We ran DFT-r2SCAN on Ni2PtAu (space group P4/nmm) and found that its permittivity at 633 nm (ε1) is -13 and its permittivity at 633 nm (ε2) is 18.
We ran DFT-r2SCAN on YRh5SnP2 (space group P4/mmm) and found that its permittivity at 633 nm (ε1) is -6.5 and its permittivity at 633 nm (ε2) is 32.
We ran DFT-r2SCAN on Ag5Cu3 (space group P4mm, tetragonal) and found that its permittivity at 633 nm (ε1) is -14 and its permittivity at 633 nm (ε2) is 3.1.
When Ni3Ti2Si4 (space group Cmce, orthorhombic) is calculated with DFT-r2SCAN, the permittivity at 633 nm (ε1) is 5.5 and the permittivity at 633 nm (ε2) is 20.
When SnGa2Pd2Sc (space group P-3m1, trigonal) is calculated with DFT-r2SCAN, the permittivity at 633 nm (ε1) is -8.4 and the permittivity at 633 nm (ε2) is 18.
We ran DFT-r2SCAN on Ga4Yb (space group I4/mmm, tetragonal) and found that its permittivity at 633 nm (ε1) is 5.3 and its permittivity at 633 nm (ε2) is 27.
When GaIrSr (space group P4/nmm, tetragonal) is calculated with DFT-r2SCAN, the permittivity at 633 nm (ε1) is -2.2 and the permittivity at 633 nm (ε2) is 17.
When In2Y6N (space group Fm-3m, cubic) is calculated with DFT-r2SCAN, the permittivity at 633 nm (ε1) is -4.9 and the permittivity at 633 nm (ε2) is 17.
We ran DFT-r2SCAN on CrHfN2 (space group R-3m) and found that its permittivity at 633 nm (ε1) is 2.8 and its permittivity at 633 nm (ε2) is 4.2.
We ran DFT-r2SCAN on TiVC (space group Pnma) and found that its permittivity at 633 nm (ε1) is 5.5 and its permittivity at 633 nm (ε2) is 20.
We ran DFT-r2SCAN on AuMo2Hf3 (space group P4/mmm, tetragonal) and found that its permittivity at 633 nm (ε1) is -3.2 and its permittivity at 633 nm (ε2) is 14.
When La3Pd2Zn2Si4 (space group Immm) is calculated with DFT-r2SCAN, the permittivity at 633 nm (ε1) is 1.9 and the permittivity at 633 nm (ε2) is 14.
We ran DFT-r2SCAN on TiZrHf2N4 (space group P2/m, monoclinic) and found that its permittivity at 633 nm (ε1) is -13 and its permittivity at 633 nm (ε2) is 3.9.
We ran DFT-r2SCAN on BaRh4B (space group P6/mmm) and found that its permittivity at 633 nm (ε1) is -6.4 and its permittivity at 633 nm (ε2) is 25.
We ran DFT-r2SCAN on TiZr2N2 (space group C2/m, monoclinic) and found that its permittivity at 633 nm (ε1) is -0.09 and its permittivity at 633 nm (ε2) is 18.
When Zr5Fe4Zn (space group P4/mmm) is calculated with DFT-r2SCAN, the permittivity at 633 nm (ε1) is 2.5 and the permittivity at 633 nm (ε2) is 22.
When PdRh3Sr2Sb4 (space group P-4m2, tetragonal) is calculated with DFT-r2SCAN, the permittivity at 633 nm (ε1) is -3.9 and the permittivity at 633 nm (ε2) is 8.3.
When Cu2SF (space group R-3m) is calculated with DFT-r2SCAN, the permittivity at 633 nm (ε1) is 1.8 and the permittivity at 633 nm (ε2) is 1.5.
We ran DFT-r2SCAN on ZnAu6 (space group P4/mmm, tetragonal) and found that its permittivity at 633 nm (ε1) is -15 and its permittivity at 633 nm (ε2) is 7.7.
We ran DFT-r2SCAN on Mn2Ge (space group P-62m, hexagonal) and found that its permittivity at 633 nm (ε1) is -2.7 and its permittivity at 633 nm (ε2) is 23.
When SnZn5La2 (space group Cmcm, orthorhombic) is calculated with DFT-r2SCAN, the permittivity at 633 nm (ε1) is 0.12 and the permittivity at 633 nm (ε2) is 23.
We ran DFT-r2SCAN on Rh2SrAs2 (space group P4/nmm, tetragonal) and found that its permittivity at 633 nm (ε1) is -3.6 and its permittivity at 633 nm (ε2) is 11.
We ran DFT-r2SCAN on In6MgCa (space group P-6m2, hexagonal) and found that its permittivity at 633 nm (ε1) is -32 and its permittivity at 633 nm (ε2) is 16.
When cubic Laves phase Co2Y (space group Fd-3m, cubic) is calculated with DFT-r2SCAN, the permittivity at 633 nm (ε1) is -0.08 and the permittivity at 633 nm (ε2) is 24.
When Cu6Zn5Al (space group Cmmm) is calculated with DFT-r2SCAN, the permittivity at 633 nm (ε1) is -9.8 and the permittivity at 633 nm (ε2) is 2.2.
When Ni5CaSi3 (space group Cmcm, orthorhombic) is calculated with DFT-r2SCAN, the permittivity at 633 nm (ε1) is -5.7 and the permittivity at 633 nm (ε2) is 19.
We ran DFT-r2SCAN on BeZrSi (space group P6_3/mmc, hexagonal) and found that its permittivity at 633 nm (ε1) is 4.0 and its permittivity at 633 nm (ε2) is 21.
When Pt3RhCa2Ge4 (space group P-4m2, tetragonal) is calculated with DFT-r2SCAN, the permittivity at 633 nm (ε1) is -7.2 and the permittivity at 633 nm (ε2) is 18.
We ran DFT-r2SCAN on PdAgSe2 (space group R-3m, rhombohedral) and found that its permittivity at 633 nm (ε1) is -16 and its permittivity at 633 nm (ε2) is 16.
We ran DFT-r2SCAN on murchisite (Cr5S6) and found that its permittivity at 633 nm (ε1) is 5.7 and its permittivity at 633 nm (ε2) is 7.5.
We ran DFT-r2SCAN on AlZnRh2Ca2 (space group Ibam, orthorhombic) and found that its permittivity at 633 nm (ε1) is -6.8 and its permittivity at 633 nm (ε2) is 14.
We ran DFT-r2SCAN on SrIr2Al2 (space group P4/nmm) and found that its permittivity at 633 nm (ε1) is 1.1 and its permittivity at 633 nm (ε2) is 24.